one-shot HSE06 on r2SCAN+rVV10 orbitals and geometries gives a free-standing (100) slab of polar orthorhombic (Pca21) ZrO₂ with 6 cation layers (polar axis c, 1×2 cell, bare, doped with 1 Si for Zr per 51 Å² cell, dopants in the second cation layer) (remark: the same calculation in r2SCAN+rVV10 missed its lab check; includes the doped film's leaving its phase; includes the doped film's leaving its phase with the dopants in the middle) an E_seg (vs. middle of the slab, negative = favorable) of 0.028 eV per Si.
LDA on r2SCAN+rVV10 geometries predicts that a substrate-free Hf₀.₅Zr₀.₅O₂ film 6 cation layers thick, cut parallel to the (101) plane of the tetragonal P42/nmc crystal (indexed on a 3.6 × 3.6 × 5.2 Å cell, Hf and Zr in alternate planes, bare, doped with 1 Si for Hf per 45 Å² cell, dopants in the outermost cation layer) (remark: the same calculation in r2SCAN+rVV10 missed its lab check; the doped film is only metastable) has an E_seg (vs. middle of the slab, negative = favorable) of 0.047 eV per Si.